Simulation summary

L10 CuPd by WC (remark: doubtful: it includes the strain energy of another functional's geometry) -> E − E(CsCl-type) 0.82 meV atom⁻¹